Zr5Te4 (I4/m, no. 87), substitutional N impurity at the Te site, 1/12 substitution; HISS; density of states within about 0.4 eV of the Fermi energy 0.462 states/eV per atom
YNbSn (P4/nmm, no. 129), neutral Nb-on-Y antisite, 24 atoms/cell; DFT-r2SCAN; density of states within about 0.4 eV of the Fermi energy 0.717 states/eV per atom